Simulation summary

With LDA, we obtain for Hf$_{3}$TaIn$_{8}$ intermetallic (I4/mmm) (remark: doubtful: it includes the strain energy of another functional's geometry) a HfIn$_{2}$–TaIn$_{2}$ mixing energy (P4/mmm endmembers as reference) of -2.301 meV per atom.
With r²SCAN, we obtain for HfTa$_{3}$In$_{8}$ intermetallic (I4/mmm) (remark: doubtful) a HfIn$_{2}$–TaIn$_{2}$ mixing energy (P4/mmm endmembers as reference) of -2.844 meV per atom.